Calculated properties

free-standing (101) slab of polar orthorhombic (Pca21) HfO2 with 8 cation layers, c is the polar axis, no adsorbates, in-plane lattice allowed to relax, areas and surface polarity labels refer to the as-cut slab; r²SCAN+rVV10 (remark: not checked against measurements; the film left that phase as it relaxed, and what it became depends on the search); vertical distance from cation layer 7 to cation layer 8, counted from the surface with positive bound charge 1.786 angstrom
a free-standing (011) film of 10 cation layers cut from polar orthorhombic (Pca21) ZrO2, polar axis c, bare, faces named by its polarization as cut; r²SCAN+rVV10 (remark: not checked against measurements; the film left that phase as it relaxed, and what it became depends on the search); vertical distance from cation layer 7 to cation layer 8, counted from the surface with positive bound charge 1.296 angstrom; vertical distance from cation layer 8 to cation layer 9, counted from the surface with positive bound charge 2.503 angstrom; vertical distance from cation layer 9 to cation layer 10, counted from the surface with positive bound charge 1.135 angstrom
free-standing (011) slab of polar orthorhombic (Pca21) Hf0.5Zr0.5O2 with 8 cation layers, polar axis c, Hf and Zr in alternate planes, at -1.5% biaxial strain, bare, faces named by its polarization as cut; r²SCAN+rVV10 (remark: not checked against measurements; the film left that phase as it relaxed, and what it became depends on the search); vertical distance from cation layer 7 to cation layer 8, counted from the surface with positive bound charge 1.181 angstrom